DFT results

compound  space group  case  functional  remark  result
TiCs2P2  Ibam  vanadium at the Ti position, 1 out of 6  PET-OMat-S (machine-learned potential)  -  substitution energy 0.98 eV
Sn3Rh2  P63/mmc  (11-20)-oriented surface, film 8.3 angstroms in thickness  PBEsol  -  work function φ 4.52 eV
Ga3NiMg2  Cmcm  (010)-oriented surface, film 4.2 angstroms in thickness  PBEsol  -  theoretical band gap Eg 0.00 eV
InHf6N  R-3  (11-20)-oriented surface, film 8.4 angstroms in thickness  PET-OMat-S (machine-learned potential)  -  γ_surf 1.77 J m-2
TiWO4  P21  (001)-oriented surface, film 10.1 angstroms in thickness  HSE06  doubtful: it includes the strain energy of another functional's geometry  γ_surf 1.25 J m-2
beta1-trinickel silicide  -  Rh at the Si position, 1 out of 8  MACE-MPA-0 (machine-learned potential)  -  substitution energy 2.18 eV
Hg3Cs2Se4  C2/m  neutral Cs vacancy, 36-atom cell, chemical potentials of the pure elements  LDA  doubtful: it includes the strain energy of another functional's geometry  formation enthalpy 3.04 eV
RaB2SnO6  R-3  -  PBEsol0  -  theoretical largest eigenvalue gap in the neighborhood of the Fermi level 6.153 eV; theoretical energy of the lowest unoccupied state relative to the highest occupied state 6.153 eV
Al9CuAg2  P-3  neutral Cu on the Ag site, 36-atom cell, chemical potentials of the pure elements  r²SCAN  -  formation enthalpy -0.39 eV
GaZnPdRh  P4mm  (110)-oriented surface, film 8.6 angstroms in thickness  HSE12  doubtful: it includes the strain energy of another functional's geometry  γ_surf 1.43 J m-2
GaRuZrSc  P4mm  (110)-oriented surface, film 11.5 angstroms in thickness  PBEsol  -  work function φ 4.17 eV
Pb2BaS3  P-3m1  neutral Pb vacancy, 24-atom cell, chemical potentials of the pure elements  PBEsol  -  formation enthalpy 2.75 eV